Compound, System, Functional, Difference between the lowest direct and fundamental band gaps (E_dir − Eg) from G₀W₀ on top of HSE06 [eV]
stannite Cu2ZnSiTe4, start: HSE06, G0W0 from HSE06, 0.02